Task: estimate the PET-OMat-S+D3(BJ) (machine-learned potential) result for ordered AlSb0.5As0.5 [P-4m2].
Answer: mixing enthalpy with respect to F-43m AlSb and F-43m AlAs 29.17 meV atom⁻¹